{"formula": "the transition state in the aqueous cleavage of the Ge-Si bond of Ge(SiH3)(OH)2-SiH3 (a cluster model of SiGe) by HF", "case": "1 further explicit water, etchant at 1 mol/L, direct path with no adduct; at this point: Ge-F forms, Ge-Si breaks and H transfer", "xc": "B3LYP-D4/C-PCM", "interatomic distance r(Ge-Si) for the bond to the departing group [Å]": 2.770, "abs(ν_imag) [cm⁻¹]": 1087, "incipient Ge–F bond length [Å]": 2.741, "angle between the forming bond and the leaving-group bond [°]": 66}